DFT results

1. Pt2Cu2AsPS4 in Cm: vdW-DF3-opt1 cell volume per atom 16.9 Å3/atom
2. PtCo4Pd in P2/m: DFT-PBEsol cell volume per atom 12.2 Å3/atom
3. CdZn3SeTeS2 in Amm2: hybrid DFT (HSE06) cell volume per atom 24.2 Å3/atom
4. CaAlIn5 in P4/mmm: DFT-PBEsol room-temperature resistivity 15.1 μΩ-cm